Calculated properties

rev-vdW-DF2 run on dissociation step Mo(CO)₆(ad) → Mo(CO)₅(ad) + CO(ad) on Mo(110) precovered with 9.1 × 10¹⁴ CO/cm², 1.75 nm² of surface per periodic cell finished: Mo-C distance in the transition state (breaking bond) = 3.19 Å, magnitude of the transition state's imaginary frequency (rigid slab) = 64 cm-1, net Bader charge on the adsorbate in the transition state = -1.76 e, zero-point correction to the forward barrier = 0.02 eV